[PET-OMat-S (machine-learned potential)] Mo2IrCo [I4/mmm, no. 139]: arithmetic mean of the Voigt and Reuss shear moduli = 120.8 GPa, aggregate Young's modulus Y (VRH) = 315.1 GPa, elastic constant C11 = 346.8 GPa, elastic constant C12 = 239.7 GPa, elastic constant C13 = 203.4 GPa, elastic constant C33 = 421.6 GPa
[MACE-MPA-0 (machine-learned potential)] Sr4NiCo3 [Pmm2, no. 25]: arithmetic mean of the Voigt and Reuss shear moduli = 16.63 GPa, aggregate Young's modulus Y (VRH) = 42.32 GPa, highest Γ-point phonon frequency of the simulation cell = 239.7 cm-1, ν_VRH = 0.272, longitudinal wave velocity of the polycrystalline aggregate = 3.422 km s⁻¹, speed of sound (shear waves, polycrystal) = 1.914 km s⁻¹
[r2SCAN+SOC] NbW2Al [P4/mmm, no. 123]: formation enthalpy = 0.1 eV per atom
[mBJ] Be4IrAl [F-43m, no. 216]: absorption edge at α = 10 μm⁻¹ = 1.559 eV, spectral reflectance at 589 nm = 48.52 %, RI at 589 nm = 5.072, imaginary part of the refractive index at 589 nm = 1.593, RI at 193 nm = 2.544, imaginary part of the refractive index at 193 nm = 2.803
[r²SCAN] Ba2Ga6SiGe [Aem2, no. 39], SL with (m, n) = (2, 2): density ρ = 5.918 g/cm^3, mean nearest-neighbour distance = 2.766 Å, unit-cell parameter a = 13.18 Å, unit-cell edge length b = 6.606 Å, c-axis lattice parameter = 10.23 Å, mean bond length at the Si site for 5-fold coordination = 2.616 Å
[WC] ZrTiSiGe [Pmmm], 1 + 1 superlattice: formation enthalpy = -0.6 eV per atom
[PET-OMat-S (machine-learned potential)] SrMg2Sn2 [I4/mmm, no. 139]: elastic constant C44 = 18.53 GPa, ν_VRH = 0.283, longitudinal wave velocity of the polycrystalline aggregate = 3.774 km s⁻¹, speed of sound (shear waves, polycrystal) = 2.076 km s⁻¹, Debye temperature from elastic wave velocities = 224.9 K
[PET-OMat-S (machine-learned potential)] Ir4SiGe [Pmc2_1, no. 26], SL with (m, n) = (1, 1): formation enthalpy = -0.3 eV per atom
[DFT-LDA] SnPbBiSbO4Cl2 [Amm2, no. 38], SL with (m, n) = (1, 1): atomic volume = 18 Å³ per atom
[r²SCAN] Mg4Ru2CuAg [P4/mmm], 2 + 2 superlattice: DOS near EF (about ±0.4 eV) = 0.457 states/eV per atom
[SCAN] NbGeO4 [Cmmm, no. 65], SL with (m, n) = (1, 1): DOS near EF (about ±0.4 eV) = 0.188 states/eV per atom
[GGA-PBEsol] Ni2Zn2Ge [P-3m1, no. 164]: bulk modulus B = 141 GPa
[rSCAN] AgCu2I2Br2 [Cmm2, no. 35], SL with (m, n) = (1, 1) (remark: doubtful: the average over energy may be far from the value at the Fermi level itself, and can even change the other way): DOS near EF (about ±0.4 eV) = 0.804 states/eV per atom
[r2SCAN+D3(BJ)] GeP, two-dimensional (2D) nanosheet, 2L, θ = 0°, P aligned over a deeper P atom: electron affinity = 4.5 eV
[PET-OMat-S (machine-learned potential)] LaYC4 [P4/nmm], 2 + 2 superlattice: atomic volume = 16 Å³ per atom
[rMS-RPBEl] Sc2Fe2CoAl [C2/m, no. 12]: calculated band gap Eg = 0.0 eV